First-principles data

We ran r2SCAN on Ni2Ga2Si [I4/mmm] and found that its computed band gap is 0.00 eV.